Calculated properties

GGA-PBEsol run on NiCu intermetallic, film, in (001) orientation,, ~8 Å slab cut parallel to {10-11} of the hexagonal parent structure, with Co occupying the outermost Cu sites (remark: doubtful: the cells may differ in a second way, such as a distortion that only some of them made, so their differences needn't come from the stated change) finished: mean nearest-neighbour (NN) spacing = 2.418 Å, z_max − z_min of the atomic positions = 5.917 Å, substituent–host NN distance in the slab = 2.381 Å
r²SCAN run on BaSr2Ca4 intermetallic (P3m1), (11-20) surface plane, t_film = 10.0 Å finished: mean nearest-neighbour (NN) spacing = 4.002 Å, film thickness measured between the outermost atomic centers = 9.396 Å, minimum interatomic distance = 3.869 Å
r²SCAN run on chromium manganese zinc fluoride (Cr2MnZnF8) (C2/m), (100) surface plane, t_film = 6.8 Å (remark: not the ground state) finished: mean nearest-neighbour (NN) spacing = 1.962 Å, film thickness measured between the outermost atomic centers = 5.570 Å, minimum interatomic distance = 1.904 Å
r²SCAN run on YCu2Ga2 intermetallic (P4/nmm), (100) surface plane, t_film = 6.1 Å finished: mean nearest-neighbour (NN) spacing = 2.512 Å, film thickness measured between the outermost atomic centers = 4.469 Å, minimum interatomic distance = 2.312 Å
r²SCAN run on Ca3Zn2Ga (P4/mmm), (110) surface, 7.6 Å film finished: mean nearest-neighbour (NN) spacing = 3.099 Å, film thickness measured between the outermost atomic centers = 5.324 Å, minimum interatomic distance = 3.015 Å
r²SCAN run on Y2Pd2Au intermetallic (P4/mbm), (100) surface plane, t_film = 11.1 Å finished: mean nearest-neighbour (NN) spacing = 2.831 Å, film thickness measured between the outermost atomic centers = 10.31 Å, minimum interatomic distance = 2.703 Å
r²SCAN run on scandium copper germanide (Sc2CuGe2) (C2/m), (010) surface plane, t_film = 6.0 Å finished: mean nearest-neighbour (NN) spacing = 2.565 Å, film thickness measured between the outermost atomic centers = 4.603 Å, minimum interatomic distance = 2.360 Å
r²SCAN run on Hf4ZrC2N3 (C2/m), (100) surface, 14.0 Å film finished: mean nearest-neighbour (NN) spacing = 2.182 Å, film thickness measured between the outermost atomic centers = 12.75 Å, minimum interatomic distance = 2.018 Å
GGA-PBEsol run on ScTlGeCl6, film, in (11-20) orientation,, thickness: approx. 10 Å, indexing: ordered cell, substitution: I for outermost Cl finished: mean nearest-neighbour (NN) spacing = 2.515 Å, z_max − z_min of the atomic positions = 10.24 Å, substituent–host NN distance in the slab = 2.763 Å
GGA-PBEsol run on MoCo8 (I4/mmm), (001) surface, 5.2 Å film finished: mean nearest-neighbour (NN) spacing = 2.423 Å, film thickness measured between the outermost atomic centers = 3.502 Å, minimum interatomic distance = 2.395 Å
r²SCAN run on La6CO5(010) surface (C2/m), t_film = 16.4 Å finished: mean nearest-neighbour (NN) spacing = 2.501 Å, film thickness measured between the outermost atomic centers = 14.67 Å, minimum interatomic distance = 2.387 Å
GGA-PBEsol run on magnesium mercury zinc selenide (Mg2HgZnSe4) (I-42m), (100) surface plane, t_film = 8.9 Å finished: mean nearest-neighbour (NN) spacing = 2.559 Å, film thickness measured between the outermost atomic centers = 9.005 Å, minimum interatomic distance = 2.423 Å
r2SCAN+D3(BJ) run on hafnium titanium vanadium selenide (HfTiV2Se8) (C2/m), two-dimensional crystal, 1-layer slab finished: mean nearest-neighbour (NN) spacing = 2.540 Å, z_max − z_min of the atomic positions = 3.201 Å, lattice constant a = 3.519 Å, lattice parameter b = 12.24 Å
r2SCAN+rVV10 run on YGaI4 (C2/m), sheet, 1 layer finished: mean nearest-neighbour (NN) spacing = 3.048 Å, z_max − z_min of the atomic positions = 3.499 Å, lattice constant a = 4.399 Å, lattice parameter b = 7.983 Å
r²SCAN run on V3Mo3Al (P-1), (100) surface, 10.2 Å film finished: mean nearest-neighbour (NN) spacing = 2.545 Å, film thickness measured between the outermost atomic centers = 9.673 Å, minimum interatomic distance = 2.461 Å
HSE06 run on Cs2HfCl4Br2(100) surface (C2/m), t_film = 19.1 Å finished: mean nearest-neighbour (NN) spacing = 2.762 Å, film thickness measured between the outermost atomic centers = 17.42 Å, minimum interatomic distance = 2.446 Å